r2SCAN+D4 gives MgCl<sub>2</sub> (space group P-4m2) a bulk modulus of 15 GPa. DFT-PBEsol gives Ga2NAs (space group R3m) a crystallographic density D<sub>x</sub> of 5.569 g cm⁻³, an average nearest-neighbour interatomic distance of 2.094 Å, a unit cell dimension a of 3.586 Å, a lattice constant c of 18.34 Å and an avg. NN distance at the N site (4 neighbors) of 2.102 Å. PET-OMat-S (machine-learned potential) predicts that BAlAsSb (space group Pmm2) has a lowest q = 0 optical phonon frequency ν<sub>opt</sub> (minus sign if imaginary) of 96.95 cm-1. r2SCAN+D4 gives AgSbF<sub>2</sub>Br<sub>2</sub> (space group Pmn2<sub>1</sub>) a computed electronic band gap of 2.35 eV. DFT-r2SCAN predicts that Cd<sub>2</sub>YNbO<sub>6</sub> (space group Fm-3m) (remark: without LO-TO splitting) has a top zone-centre optical mode of 901 cm-1. PET-OMat-S (machine-learned potential) gives PtCu<sub>2</sub>Al<sub>2</sub> (space group R3m) a second-order elastic constant C<sub>44</sub> of 45.77 GPa, a Voigt-Reuss-Hill Poisson ratio ν<sub>VRH</sub> of 0.341, a longitudinal wave speed c<sub>L</sub> in a polycrystal of 4.567 km s⁻¹, a shear sound speed (polycrystalline) of 2.242 km s⁻¹ and a Debye temperature Θ<sub>D</sub> from the average sound velocity of 310.7 K. DFT-r2SCAN gives BaSrZr<sub>2</sub>O<sub>6</sub> (space group Amm2) (started as Cm) (remark: doubtful: it includes the strain energy of another functional's geometry) an E<sub>f</sub> of -3.61 eV per atom. GFN1-xTB (tight binding) predicts that TiMoS4 (space group P-6m2) (remark: doubtful: it relaxed to a cell whose proportions differ from the given one's by over 8%; without LO-TO splitting) has a top zone-centre optical mode of 394 cm-1.